Computed values

crystal, symmetry, case, theory, density of states within about 0.2 eV of the Fermi level [states/eV per atom], spin polarisation near the Fermi level [%], largest spin moment on one atom [μB]
CoCuPt, P6₃/mmc, fixed CoCuIn cell, GGA-PBEsol, 1.342, -71.93, 1.970